DFT results

Task: estimate the r2SCAN+rVV10 result for adsorbed Nb cluster of size n = 5 on Ta(110) (energetically preferred 3D or upright adsorption geometry).
Answer: minimum Nb-Nb interatomic distance in the cluster 2.51 Å, minimum distance to surface Ta atoms 2.51 Å, net Bader charge of the cluster -0.06 e, net Hirshfeld spin moment of the cluster 0.0 Bohr magnetons and cluster–support adhesion energy, E_adh (gas-phase cluster fixed in the adsorbed geometry as reference, positive for binding) 18.10 eV

Task: estimate the PBEsol result for a 6-atom Nb cluster on bare RuAl(110) (lowest heaped or upright form).
Answer: minimum Nb-Nb interatomic distance in the cluster 2.53 Å, minimum distance to surface Ru atoms 2.39 Å, net Bader charge of the cluster 1.35 e, net Hirshfeld spin moment of the cluster 0.0 Bohr magnetons and cluster–support adhesion energy, E_adh (gas-phase cluster fixed in the adsorbed geometry as reference, positive for binding) 20.44 eV

Task: estimate the r2SCAN+rVV10 result for a supported Nb_2 cluster on a graphene sheet (lowest in energy among the flat-lying isomers).
Answer: minimum Nb-Nb interatomic distance in the cluster 2.14 Å, minimum distance to surface C atoms 2.35 Å, net Bader charge of the cluster 0.96 e, net Hirshfeld spin moment of the cluster 0.9 Bohr magnetons and cluster–support adhesion energy, E_adh (gas-phase cluster fixed in the adsorbed geometry as reference, positive for binding) 1.53 eV